First-principles data

When (Ca, Si) co-doped layered hexagonal AlN with 16.7% Ca and 16.7% Si on the cation sites, layers held flat (+1% biaxial strain relative to the wurtzite phase's (0001) plane, one Al32Ca8Si8N48 SQS cell) is calculated with HSE06 on r²SCAN+rVV10 geometries (remark: not checked against measurements), the energy above the wurtzite film is 425.7 meV per formula unit.
When layered hexagonal ZnO doped with 8.33 cat% Ca, held flat (-2% biaxial strain relative to the wurtzite phase's (0001) plane, one Zn44Ca4O48 SQS cell) is calculated with DFT-PBEsol (remark: not checked against measurements), the energy above the wurtzite film is 293.2 meV per formula unit.